Simulation summary

| Formula | System | Theory | Remark | ¹⁷O Fermi contact term [MHz] | Oxygen-17 principal hyperfine parameter A of smallest magnitude [MHz] | ¹⁷O hyperfine coupling A_yy (intermediate-magnitude principal value) [MHz] | Principal ¹⁷O hyperfine coupling constant of largest magnitude [MHz] |
|---|---|---|---|---|---|---|---|
| amorphous indium gallium oxide with an atomic In:Ga ratio of 1:1 | O atom (neighbours Ga at 1.86 Å (which has 4 O), Ga at 1.93 Å (4 O), In at 2.15 Å (5 O); 2.95 Å from the defect) at an O vacancy holding one H (charge 0; as H on metal; the missing O was bonded to 1 In and 2 Ga; nearest metals In at 1.6 Å, Ga at 2.0 Å, Ga at 2.7 Å, Ga at 3.5 Å and In at 3.7 Å) | r²SCAN | not checked against measurements; a learned potential made the glass; this form is never the stable one in HSE06 | -44.7 | -33.3 | -33.7 | -67.1 |